Calculated properties

Sr(SCN)2 (space group C2/c) was studied in DFT-r2SCAN, where its conduction-band density-of-states effective mass equals 5.8 m_e, its effective density of states at the conduction band edge at room temperature equals 3.5e+20 per cm³, its energy difference between the first and second conduction bands equals 0.00 eV, its valence-band hole effective mass equals 2.1 m_e, its density of states effective mass of holes equals 4.8 m_e and its effective density of states for holes at room temperature equals 2.6e+20 per cm³. CuGaTeSe (space group I2_12_12_1, orthorhombic) was studied in r²SCAN+rVV10, where its conduction-band density-of-states effective mass equals 0.082 m_e, its effective density of states at the conduction band edge at room temperature equals 5.9e+17 per cm³, its energy difference between the first and second conduction bands equals 1.26 eV, its valence-band hole effective mass equals 0.56 m_e, its density of states effective mass of holes equals 1.1 m_e and its effective density of states for holes at room temperature equals 2.9e+19 per cm³. Within r²SCAN+rVV10, Rb2ThI2Cl4 (space group I4/mmm) is found to have a conduction-band density-of-states effective mass of 7.7 m_e, an effective density of states at the conduction band edge at room temperature of 5.3e+20 per cm³, an energy difference between the first and second conduction bands of 0.13 eV, a valence-band hole effective mass of 2.4 m_e, a density of states effective mass of holes of 4.1 m_e and an effective density of states for holes at room temperature of 2.1e+20 per cm³. Within r²SCAN+rVV10, InPu2Br6 (space group P-31m, trigonal) is found to have a conduction-band density-of-states effective mass of 13 m_e, an effective density of states at the conduction band edge at room temperature of 1.1e+21 per cm³, an E(next same-spin CB) − E(lowest CB) of 0.18 eV, a density of states effective mass of holes of 15 m_e, an effective density of states for holes at room temperature of 1.5e+21 per cm³ and an energy separation to the next valence band of the same spin of 0.41 eV. Within DFT-r2SCAN, Sr6CdSn(BO3)6 (space group R-3, rhombohedral) is found to have a conduction-band density-of-states effective mass of 0.59 m_e, an effective density of states at the conduction band edge at room temperature of 1.1e+19 per cm³, an energy difference between the first and second conduction bands of 1.56 eV, a valence-band hole effective mass of 11 m_e, a density of states effective mass of holes of 13 m_e and an effective density of states for holes at room temperature of 1.1e+21 per cm³. Within r²SCAN+rVV10, RbZnBr3 (space group Cmc2_1, orthorhombic) is found to have a conduction-band density-of-states effective mass of 0.35 m_e, an effective density of states at the conduction band edge at room temperature of 5.2e+18 per cm³, an energy difference between the first and second conduction bands of 0.75 eV, a valence-band hole effective mass of 2.1 m_e, a density of states effective mass of holes of 3.8 m_e and an effective density of states for holes at room temperature of 1.9e+20 per cm³. Within DFT-r2SCAN, ordered LiIn0.5Ga0.5O2 (space group P2/m, monoclinic) is found to have a conduction-band density-of-states effective mass of 0.38 m_e, an effective density of states at the conduction band edge at room temperature of 6e+18 per cm³, an energy difference between the first and second conduction bands of 2.99 eV, a valence-band hole effective mass of 2.0 m_e, a density of states effective mass of holes of 4.7 m_e and an effective density of states for holes at room temperature of 2.5e+20 per cm³. ZnFeAs2O7 (space group P2_1/c, monoclinic) was studied in r²SCAN+U, where its conduction-band density-of-states effective mass equals 0.36 m_e, its effective density of states at the conduction band edge at room temperature equals 5.4e+18 per cm³, its E(next same-spin CB) − E(lowest CB) equals 1.67 eV, its density of states effective mass of holes equals 18 m_e, its effective density of states for holes at room temperature equals 1.9e+21 per cm³ and its energy separation to the next valence band of the same spin equals 0.00 eV.